Simulation summary

PBE gives zinc disulfate (C2) a ΔEf of -1.25 eV atom⁻¹.

r2SCAN+U predicts that Ag3Co2F7 (C2) has a ΔEf of -1.73 eV atom⁻¹.

r2SCAN gives VMnB4 (P6/mmm) a ΔEf of -0.51 eV atom⁻¹.

r2SCAN+rVV10 gives Cs5Na3Br8 (Pmmm) a ΔEf of -1.89 eV atom⁻¹.

r2SCAN predicts that Tl2Mn3Se4 (Ibam) has a ΔEf of -0.75 eV atom⁻¹.

r2SCAN predicts that Li3La3SnSi2 (P-62m) has a ΔEf of -0.68 eV atom⁻¹.

PBE predicts that cesium orthoborate (Cc) (no spin) has a ΔEf of -1.84 eV atom⁻¹.

PBE predicts that TlNi2S3 (P-3m1) has a ΔEf of -0.39 eV atom⁻¹.

HSE06 gives Na3NbO4 (C2/m) a ΔEf of -2.28 eV atom⁻¹.

r2SCAN gives LiEuCl3 (Pnma) a ΔEf of -2.45 eV atom⁻¹.

PBE gives ScRuB4 (Cmmm) a ΔEf of -0.62 eV atom⁻¹.

r2SCAN+rVV10 gives ScSn2NbO6 (P-31c) a ΔEf of -2.54 eV atom⁻¹.

r2SCAN predicts that LaRh5Si3 (Cmcm) has a ΔEf of -0.89 eV atom⁻¹.

r2SCAN predicts that La2(CN2)NCl (Cmmm) has a ΔEf of -1.60 eV atom⁻¹.

HSE06 gives Sr9P5N12 (C2/m) a ΔEf of -1.03 eV atom⁻¹.

r2SCAN gives Hf2Ti3S2 (C2/c) a ΔEf of -0.94 eV atom⁻¹.

r2SCAN gives K2SiTe3 (C2/m) a ΔEf of -0.79 eV atom⁻¹.

In the lab, NbCo3 (phase not stated) shows a formation enthalpy of -14.1 kcal/mol (298 K). r2SCAN gives D019 NbCo3 a ΔEf of -0.02 eV atom⁻¹.

r2SCAN gives ScTa3BeC4 (P3m1) a ΔEf of -0.65 eV atom⁻¹.

r2SCAN predicts that Sc3Zr3N2S4 (P3m1) has a ΔEf of -1.99 eV atom⁻¹.

r2SCAN predicts that LiBC3 (Cmmm) has a ΔEf of -0.22 eV atom⁻¹.

r2SCAN predicts that SrCaReC2 (Pnma) has a ΔEf of -0.09 eV atom⁻¹.

PBE gives Tl3FeF6 (R-3) a ΔEf of -1.98 eV atom⁻¹.

r2SCAN predicts that NaZnN (Cmme) has a ΔEf of -0.09 eV atom⁻¹.

r2SCAN+D4 gives Hg7O6F2 (P-1) a ΔEf of -0.65 eV atom⁻¹.

PBE predicts that YCu5S4 (C2/c) has a ΔEf of -0.63 eV atom⁻¹.

r2SCAN+U predicts that strontium ferrate(VI) (I4_1/amd) has a ΔEf of -1.65 eV atom⁻¹.

r2SCAN predicts that Ba3Ca2Ti2O9 (R-3m) has a ΔEf of -3.24 eV atom⁻¹.

r2SCAN predicts that Ba2MnNbO6 (I4/mmm) has a ΔEf of -2.96 eV atom⁻¹.

PBE predicts that CaYAs (Pnma) has a ΔEf of -0.83 eV atom⁻¹.

HSE06 predicts that Li7AsF4 (I4/mmm) has a ΔEf of -2.22 eV atom⁻¹.

r2SCAN gives Au3Zn (I4/mcm) a ΔEf of -0.13 eV atom⁻¹.